First-principles data

a-InGaZnO4 model prepared by cooling at 270 K/ps, metal with a share of the trapped electrons at interstitial H (charge -1; with two electrons trapped on metals)
functional: r²SCAN ΔSCF
remark: not checked against measurements; a learned potential made the glass; some sites may ionize in a larger cell; some sites aren't minima in HSE06; some sites include a lasting rearrangement of the glass; most sites are probably less stable than at charge +1
1σ width of the In 3d core-level shift (CLS) distribution for the 38 sites where that species is In: 0.26 eV

a-In–Ga–Zn–O with cation ratio In:Ga:Zn = 3:1:2, metal atom (of those within 4 Å) whose 1s level changes most at an O vacancy (charge +2)
functional: HSE06 ΔSCF on r²SCAN geometries
remark: not checked against measurements; a learned potential made the glass; some sites aren't minima in HSE06; some sites include a lasting rearrangement of the glass
1σ width of the In 3d core-level shift (CLS) distribution for the 17 sites where that species is In: 0.24 eV

a-In–Ga–Zn–O with cation ratio In:Ga:Zn = 1:1:2, metal atom (of those within 4 Å) whose 1s level changes most at an O vacancy (charge +2)
functional: LAK ΔSCF on r²SCAN geometries
remark: not checked against measurements; a learned potential made the glass; most sites include a lasting rearrangement of the glass
1σ width of the In 3d core-level shift (CLS) distribution for the 7 sites where that species is In: 0.45 eV